When gaseous Hf2(C8H14NO2)2(OiPr)6 (C8H14NO2 has SMILES COCCN=C(C)C=C(C)[O-]) (from the crystal with space group P-1, 1 formula unit per primitive cell, hypothetical packing copied from the Zr analogue) is calculated with rev-vdW-DF2, the μ is 0.00 D, the lowest harmonic vibrational wavenumber is 20 cm⁻¹, the mean Hf-O bond length is 2.067 Å, the mean Hf-N bond length is 2.332 Å and the mean Hf–Hf distance across the bridging ligands is 3.528 Å.
We ran LC-ωPBE-D3(BJ)/SMD//B3LYP-D4 on H3PO4-facilitated water attack on cluster-modeled SiBN (Si(NH2)3-NHBH2) with Si-N bond rupture in an aqueous medium (microsolvated by 3 extra waters, 1 mol/L etchant, associative route) (remark: this method missed its lab check; the change with temperature is unreliable; probably overstates the barrier, as another protonated group would leave first; ωB97M-V's Si-N barriers are far below those from measured etch rates) and found that its log10 of the per-bond transition state theory rate in s⁻¹ at 80 °C in 1 M etchant is -1.6 and its log10 of the per-bond transition state theory rate in s⁻¹ at 160 °C in 1 M etchant is 1.1.
We ran ωB97X-D3(BJ) on the gas-phase ligand exchange Ni(acac)2 + Al(CH3)2Cl → Ni(acac)Cl + Al(acac)(CH3)2 (acac: acetylacetonate) (remark: a ground state's spin is unsure) and found that its entropy of reaction at 298 K and 1 bar is -4.8 J/(mol K) and its change in zero-point energy on reaction is 1.7 kJ mol⁻¹.
When a Si atom (bonded to 3 Cl and Si; one of 2 alike) of intact adsorbed Si2Cl6 on bare W(110) (coverage 0.88 per nm²) is calculated with r²SCAN ΔSCF on r²SCAN+rVV10 geometries (remark: not checked against measurements; at best metastable, as a reacted form is lower), the EB(Si 2p3/2) + Φ(adsorbate-free surface) − EB(Si 2p3/2, Si bonded to 3 Cl and Si in Si2Cl6 gas) is -1.63 eV, the ΔBE_initial(Si 2p3/2) vs Si bonded to 3 Cl and Si in gas-phase Si2Cl6 (adsorbate-free surface WF added) is 1.27 eV and the final-state contribution ΔE_final to the Si 2p3/2 BE shift from Si bonded to 3 Cl and Si in gaseous Si2Cl6 (vacuum-referenced by adding the adsorbate-free surface's work function) is -2.90 eV.
When the etch step (*O)3SiF + HF(g) → (*O)2SiF2 + *OH (HF breaking the Si-O back bond; biaxially strained by +2%) on α-cristobalite SiO2(101) surface with 4.9 single silanols/nm² (supercell cross-section 1.70 nm²) is calculated with r²SCAN+rVV10, the outward dipole moment of the cell with the products adsorbed, relative to the unreacted surface is 0.08 e Å.
We ran r2SCAN on rutile GeO2 (P42/mnm) with Hf on 4.17% of the Ge sites (1.5×10²¹ cm⁻³) (periodic array of neutral dopants, at the undoped r2SCAN lattice) (remark: not checked against measurements) and found that its mean lattice strain Δa/a on cell relaxation is 0.480 %, its eigenstrain along the c axis is 0.559 %, its strain ⊥ c expected on cell optimisation is 0.440 %, its doping-induced linear strain coefficient β (ε = βN) is 3.21 Å3 and its calculated Eg(strained) − Eg(unstrained) for the dopant-induced lattice strain alone is -0.203 eV.
We ran r2SCAN on an O atom (bonded to 3 In and 1 Zn; 3.60 Å from the defect) at interstitial H (charge -1; as H on metal; nearest metals Zn at 1.7 Å, In at 1.9 Å, Zn at 2.8 Å, Zn at 3.0 Å and Zn at 3.4 Å) in amorphous In-Zn-O with In:Zn = 2:1 (remark: such values missed their lab check; a learned potential made the glass; usually not the lowest form at this charge; includes a lasting rearrangement of the glass) and found that its ¹⁷O quadrupole coupling constant (C_Q) is 3.01 MHz and its η (EFG) is 0.79.
We ran r²SCAN ΔSCF on a Hf atom (bonded to 1 N at 2.06 Å and 5 O at 2.09 to 2.41 Å; bonded to the added N; 2.9 Å into the monoclinic HfO2(001) from the electrode's outer plane) at N on O's site (1.7 Å into the monoclinic HfO2(001) from the electrode's outer plane) in a stack of m-HfO2(001) between two Ti3AlC(001) contacts (remark: atoms' shifts narrowly missed their lab check; one small model of the interface; atoms move off their sites; the stack's own moments are left out; a final state screened by an electron from the metal, up to 1 eV under the poorly screened one; the oxide's binding energies are probably too high) and found that its Hf 4f binding energy relative to gas-phase HfF4 (solid referenced to the Fermi level, gas to the vacuum level) is -8.97 eV.
We ran r²SCAN+rVV10 on the reaction Zn(OH)* + Cl* + H2O(g) → Zn(OH)2* + HCl(g) at a top Zn atom (originally bonded to 4 Cl) on (100)-oriented δ-ZnCl2 surface (1.82 nm^2 surface supercell) (remark: not checked against measurements; a state may be metastable) and found that its energy change on ligand uptake is 0.46 eV.
We ran LDA on Ga-doped polar orthorhombic ZrO2 (Pca2₁) with Ga on 6.25% of cation sites and charge-compensating vacancies on 1.56% of O sites ((001)-oriented film at +2% biaxial strain, single Zr30Ga2O63 special quasirandom structure, lowest unconstrained polarization-switching path found for 32 formula units) (remark: not checked against measurements) and found that its ferroelectric switching energy barrier is 42.1 meV per formula unit.
We ran RPBE//rev-vdW-DF2 on MoBr4 on Si-terminated tetragonal MoSi2(112) in the presence of preadsorbed chlorine (8.1 × 10¹⁴ atoms/cm²) (cell cross-section 1.24 nm^2) (remark: the same calculation in rev-vdW-DF2 missed its lab check on clean surfaces; the surface itself rearranges; it may split as it lands; the layer has a lower arrangement that the search missed; may include a further rebuilding of the surface; it binds differently on the clean surface) and found that its ΔΔE_ads vs. clean surface (positive = weaker binding) is 2.12 eV.
When the band of the antisymmetric deformation of CH3 bonded to Sn (4 modes per cell) at the reacting site after the step O-SnMe3* + H2O → O-SnMe2(OH)* + CH4 (earlier: SnMe4 binds at O-H and loses Me as CH4) on amorphous InGaZnO4 with 6.9 OH/nm² (supercell cross-section 1.2 nm²) is calculated with rev-vdW-DF2 (remark: not checked against measurements; one small patch, and a learned potential made the glass; the product may have lower forms), the per-cell infrared absorption intensity for light polarized normal to the surface is 3.2 km/mol.
When gaseous Te(NH2)2 (name: diamidotellurium) is calculated with G0W0@ωB97X-D3(BJ)//ωB97X-D3(BJ) (remark: not checked against measurements), the EB of occupied level 2 (numbered from the HOMO, degenerate levels grouped) is 9.7 eV, the EB of occupied level 3 (numbered from the HOMO, degenerate levels grouped) is 11.0 eV, the EB of occupied level 4 (numbered from the HOMO, degenerate levels grouped) is 11.7 eV, the EB of occupied level 5 (numbered from the HOMO, degenerate levels grouped) is 14.5 eV, the EB of occupied level 6 (numbered from the HOMO, degenerate levels grouped) is 16.7 eV and the EB of occupied level 7 (numbered from the HOMO, degenerate levels grouped) is 19.5 eV.
When a-Ir72Ta18N10 (melted and then quenched) is calculated with r²SCAN on PBEsol geometries (remark: a learned potential made the glass), the estimated proportion of the projected density of states (PDOS) at EF due to Ir is 89 %, the estimated proportion of the projected density of states (PDOS) at EF due to Ta is 10 % and the estimated proportion of the projected density of states (PDOS) at EF due to N is 2 %.
When O in an interstitial position in CoSi2 (Fm-3m) (one host Co atom pushed out of its lattice position) is calculated with PBEsol + defect scattering theory (remark: not checked against measurements; less reliable, as a host atom has left its site; another form may be the real one; another form has nearly the same energy), the residual resistivity per atomic percent in the dilute limit is 25.9 μΩ cm per at.%.
We ran r²SCAN+rVV10 on the reaction SiH4(g) → SiH3* + H* (dissociative adsorption; SiH3 goes to the As atom and H to the In atom) at a threefold atom at the trench's edge and the dimer atom that it bears (bare In and bare As) on clean InAs(001)-β2(2×4) (periodic surface cell, 2.96 nm²) and found that its Si-As bond length of the newly formed bond in the product is 2.34 Å and its H-In bond length of the newly formed bond in the product is 1.73 Å.